Calculated properties

## Nb₃Mn₂FeC [Fd-3m]
r²SCAN results
heat of formation: -0.24 eV per atom

## SrZrN2 [P63/mmc]
r²SCAN results
density: 5.93 g/cm3
crystal binding energy relative to isolated atoms: 5.83 eV per atom

## MgBe₄O₅ [R3m]
r²SCAN results
density: 3.08 g/cm3
decomposition energy ΔEd (compound minus competing phases): 147 meV/atom
crystal binding energy relative to isolated atoms: 5.94 eV per atom

## CuInAsO₅ [Pbam]
r²SCAN+rVV10 results
density: 6.42 g/cm3
crystal binding energy relative to isolated atoms: 4.39 eV per atom

## hexagonal Mn₃Sn, (11-20) surface
r²SCAN results
electron work function: 4.14 eV

## Mg4Si2O7(OH)2·H2O [Imm2]
derived from the RPA on the volume (on r²SCAN's orbitals) results
density calculated in the random-phase approximation: 2.27 g/cm3

## Li₃Pt₆Al [Cmmm]
a learned potential results
energy difference E(lowest other structure found) − E(crystal) with both relaxed by an ML potential instead of DFT: -5 meV/atom

## Sn3Se5 [Pnma]
r²SCAN+rVV10 results
density: 5.38 g/cm3
decomposition energy ΔEd (compound minus competing phases): 47 meV/atom
crystal binding energy relative to isolated atoms: 3.39 eV per atom